Simulation summary

Task: estimate the BLYP result for a (110) film of AgPb (about 13 Å thick, with Au for the outermost Ag).
Answer: density of states within about 0.2 eV of the Fermi level 0.460 states/eV per atom